Computed values

At the r²SCAN+rVV10 level, C25H20Cl4O8S4Si (I-4, No. 82) shows a mean Bader charge on hydrogen atoms of 0.07 e, a mean Bader charge on silicon atoms of 3.00 e, a mean Bader charge on carbon atoms of 0.16 e, a mean Bader charge on oxygen atoms of -1.15 e, a mean Bader charge on sulfur atoms of 0.31 e and a mean Bader charge on chlorine atoms of -0.14 e.

At the r2SCAN level, PdAuTeO6 (C2/c) shows a mean Bader charge on palladium atoms of 1.50 e, a mean Bader charge on gold atoms of 1.16 e, a mean Bader charge on tellurium atoms of 3.30 e and a mean Bader charge on oxygen atoms of -0.99 e.